Simulation summary

monoclinic CNVW (space group P2/m) / TPSS / calculated band gap: 0.00 eV
K3MoBr6 (space group Fm-3m) / HSE06@PBE / calculated band gap: 3.18 eV
orthorhombic ordered Mg0.25Cd0.25Zn0.5O (space group Amm2), -1.2% equibiaxial strain in (001) / HSE06@PBE / calculated band gap: 2.23 eV
trigonal ordered Ga0.5Al0.5N (space group P3m1), +2% equibiaxial strain in (0001) / HSE06@PBE / calculated band gap: 3.89 eV
hcp Hf (space group P63/mmc) / LDA+SOC / calculated band gap: 0.00 eV; vs measured: band gap = 0 eV (hcp, a metal, no gap)
orthorhombic C3Ta2V (space group Immm), +1.5% equibiaxial strain in (100) / rev-vdW-DF2 / calculated band gap: 0.00 eV
In3AlSb2As2 (space group R3m) / PBEsol+D3(BJ) / calculated band gap: 0.00 eV
monoclinic Cu2InO4Sc (space group C2/m), -3% equibiaxial strain in (010) / LDA+U / calculated band gap: 1.58 eV